DFT results

| crystal | space group | method | result |
|---|---|---|---|
| FeHfSbTc | No. 216 | r2SCAN | n-type DOS effective mass 13 m0; effective density of states in the conduction band at 300 K 1.2e+21 cm⁻³; energy separation between the two lowest conduction bands 0.00 eV; effective hole mass 0.35 m0; valence-band density-of-states effective mass 0.67 m0; VB effective density of states at 300 K 1.4e+19 cm⁻³ |
| Cu2GdO2TbTe2 | No. 99 | r2SCAN | n-type DOS effective mass 5.6 m0; effective density of states in the conduction band at 300 K 3.4e+20 cm⁻³; energy difference from the first conduction band to the next with the same spin 0.00 eV; effective hole mass 0.53 m0; valence-band density-of-states effective mass 2.7 m0; VB effective density of states at 300 K 1.1e+20 cm⁻³ |
| C3H6N4O3 | No. 15 | r²SCAN+rVV10 | n-type DOS effective mass 6.0 m0; effective density of states in the conduction band at 300 K 3.7e+20 cm⁻³; energy separation between the two lowest conduction bands 0.00 eV; effective hole mass 13 m0; valence-band density-of-states effective mass 11 m0; VB effective density of states at 300 K 8.9e+20 cm⁻³ |
| AtF8Tl5 | No. 82 | r2SCAN | n-type DOS effective mass 2.6 m0; effective density of states in the conduction band at 300 K 1e+20 cm⁻³; energy separation between the two lowest conduction bands 0.38 eV; effective hole mass 2.5 m0; valence-band density-of-states effective mass 2.3 m0; VB effective density of states at 300 K 8.7e+19 cm⁻³ |
| F7KMg2Rb2 | No. 139 | r2SCAN | n-type DOS effective mass 0.59 m0; effective density of states in the conduction band at 300 K 1.1e+19 cm⁻³; energy separation between the two lowest conduction bands 1.50 eV; effective hole mass 12 m0; valence-band density-of-states effective mass 15 m0; VB effective density of states at 300 K 1.5e+21 cm⁻³ |
| AlNaTe4Zn2 | No. 121 | r²SCAN+rVV10 | n-type DOS effective mass 0.16 m0; effective density of states in the conduction band at 300 K 1.7e+18 cm⁻³; energy separation between the two lowest conduction bands 0.91 eV; effective hole mass 0.75 m0; valence-band density-of-states effective mass 0.95 m0; VB effective density of states at 300 K 2.3e+19 cm⁻³ |
| dimagnesium diborate | No. 14 | r2SCAN | n-type DOS effective mass 0.49 m0; effective density of states in the conduction band at 300 K 8.6e+18 cm⁻³; energy separation between the two lowest conduction bands 0.91 eV; effective hole mass 19 m0; valence-band density-of-states effective mass 20 m0; VB effective density of states at 300 K 2.3e+21 cm⁻³ |
| O3PuRb | No. 221 | r2SCAN | n-type DOS effective mass 44 m0; effective density of states in the conduction band at 300 K 7.4e+21 cm⁻³; energy difference from the first conduction band to the next with the same spin 0.17 eV; effective hole mass 1.9 m0; valence-band density-of-states effective mass 4.6 m0; VB effective density of states at 300 K 2.5e+20 cm⁻³ |
| GeSe4Sr2 | No. 11 | r²SCAN+rVV10 | n-type DOS effective mass 0.91 m0; effective density of states in the conduction band at 300 K 2.2e+19 cm⁻³; energy separation between the two lowest conduction bands 0.21 eV; effective hole mass 0.61 m0; valence-band density-of-states effective mass 0.99 m0; VB effective density of states at 300 K 2.5e+19 cm⁻³ |
| Cs2O6PbSe2 | No. 166 | r2SCAN | n-type DOS effective mass 0.48 m0; effective density of states in the conduction band at 300 K 8.3e+18 cm⁻³; energy separation between the two lowest conduction bands 0.89 eV; effective hole mass 3.5 m0; valence-band density-of-states effective mass 10 m0; VB effective density of states at 300 K 7.9e+20 cm⁻³ |
| Li2TcBr6 | R-3 | r²SCAN+rVV10 | n-type DOS effective mass 6.5 m0; effective density of states in the conduction band at 300 K 4.2e+20 cm⁻³; energy difference from the first conduction band to the next with the same spin 0.01 eV; effective hole mass 4.5 m0; valence-band density-of-states effective mass 6.4 m0; VB effective density of states at 300 K 4.1e+20 cm⁻³ |
| F5ORb2Ta | No. 107 | r2SCAN | n-type DOS effective mass 13 m0; effective density of states in the conduction band at 300 K 1.2e+21 cm⁻³; energy separation between the two lowest conduction bands 0.84 eV; effective hole mass 39 m0; valence-band density-of-states effective mass 41 m0; VB effective density of states at 300 K 6.7e+21 cm⁻³ |